Calculated properties

When a film with its surfaces parallel to the (110) planes of hafnium disilicide (ca. 11 Å thick, outermost hafnium exchanged for zirconium) is calculated with PBEsol, the DOS within ~0.2 eV of EF is 0.361 states/eV per atom. When the (111) surface plane of dicesium hexachloroiridate (#225) (d_slab = 5.8 Å) is calculated with PBEsol, the magnetic moment is 0.1 μB per atom. When the (11-20) surface plane of CdZnAsI (#160) (d_slab = 8.9 Å) is calculated with PBE, the electron affinity (EA) is 3.8 eV. We ran r²SCAN on a neutral B interstitial in Na2Au2PbGe (Cm) (24-atom cell) and found that its DOS within ~0.4 eV of EF is 0.245 states/eV per atom. In experiments on bulk Sb2Se3 (orthorhombic, Pnma), the band gap is 1.2 eV. When a nanosheet of orthorhombic diantimony triselenide (2L) is calculated with HSE06@PBE, the computed energy gap is 1.2 eV. In experiments on bulk MgSiO3 (enstatite, Pbca), the band gap is 8.8 eV (300 K, normal-incidence specular reflectance). We ran PBE+D3(BJ) on the (11-20) surface plane of magnesium metasilicate ilmenite (d_slab = 9.4 Å) and found that its computed smallest direct gap is 3.806 eV. When ordered In0.5Al0.5N (#156) is calculated with RPBE (remark: doubtful: it includes the strain energy of another functional's geometry), the heat of formation is -0.4 eV/atom. When the (0001) surface of alpha-quartz GeO2 (P3221) (9.5 Å film) is calculated with PBE+D3 (remark: doubtful: it includes the strain energy of another functional's geometry), the specific surface energy is 0.9 J/m². When the (010) surface plane of orthorhombic caesium lead bromide (d_slab = 9.1 Å) is calculated with LDA (remark: doubtful: it includes the strain energy of another functional's geometry), the specific surface energy is 0.3 J/m². We ran PBE+D3(BJ) on a nanosheet of Janus PtSSe (#156) (4L) (remark: doubtful) and found that its work function φ is 5.6 eV. We ran r2SCAN+D3(BJ) on AlB3N2P2 (#8) (remark: doubtful: it includes the strain energy of another functional's geometry) and found that its heat of formation is -0.4 eV/atom. When the (100) surface of MoAs2 (I4/mmm) (6.7 Å film) is calculated with PBEsol, the nearest-neighbor distance averaged over all atoms is 2.566 Å, the slab thickness d between the centres of the outermost atoms is 5.145 Å and the shortest interatomic distance is 2.493 Å. We ran HSEsol on the magnesium indium aluminum oxide MgInAlO4 (#160) and found that its computed largest energy gap near the Fermi level is 4.241 eV and its computed energy of the lowest unoccupied state relative to the highest occupied state is 4.241 eV. When the (010) surface of ZrTiS4 (P21/m) (3.7 Å film) is calculated with PBE, the specific surface energy is 0.2 J/m². We ran PBE on Bi incorporated on the Hf sublattice in HfPtS2Se2 (#44) (on 1 of 4 sublattice sites) and found that its computed energy of the lowest unoccupied state relative to the highest occupied state is 0.000 eV. We ran r2SCAN+rVV10 on a neutral Zn vacancy (site 3 of 3) in MgZnO2 (P3m1) (48-atom cell) and found that its net magnetic moment of the simulation cell (spin only) is 2 Bohr magnetons and its maximum site-projected spin moment is 0.276 Bohr magnetons. We ran PBE on the (11-20) surface of Mg2Sn2As3 (R3m) (4.0 Å film) and found that its nearest-neighbor distance averaged over all atoms is 2.724 Å, its slab thickness d between the centres of the outermost atoms is 3.410 Å and its shortest interatomic distance is 2.616 Å. When NbNiAl2 intermetallic (#119) is calculated with PET-OMat-S (machine-learned potential), the heat of formation is -0.3 eV/atom. We ran PBEsol on Ta2NbCo3Ge2Si (#38) and found that its ρ_calc is 11.00 g/cm³, its nearest-neighbor distance averaged over all atoms is 2.436 Å, its lattice constant a is 3.661 Å, its lattice parameter b is 10.71 Å, its c is 6.197 Å and its mean interatomic distance between niobium and its 15 nearest neighbouring atoms is 2.876 Å. When Hf substituting for Zr in Co2ZrSi2 (I4/mmm) (1 in 5) is calculated with PBEsol, the DOS within ~0.4 eV of EF is 0.564 states/eV per atom. When PbGe3SeSTe2 (#6) is calculated with MS2, the computed largest energy gap near the Fermi level is 0.468 eV and the computed energy of the lowest unoccupied state relative to the highest occupied state is 0.468 eV. We ran PET-OMat-S (machine-learned potential) on the manganese nickel germanide MnNi2Ge2 (#63) and found that its heat of formation is -0.1 eV/atom. When RuCuAl4 (P4/nmm) is calculated with SevenNet-0 (machine-learned potential), the heat of formation is -0.3 eV/atom. When a neutral Ta monovacancy (11-fold site) in tantalum germanide Ta5Ge3 (#69) (in the tantalum-rich limit, using a cell of 32 atoms) is calculated with r²SCAN, the energy of formation is 2.2 eV.